Calculations on TiCpCl3 adsorbed on Si-terminated C54-TiSi2(111) with rev-vdW-DF2 yield a d_max(Ti-C) within the adsorbate of 2.37 Å, a d(C–C) in the adsorbate of 1.42 Å and a d_max(Ti-Cl) within the adsorbate of 2.29 Å.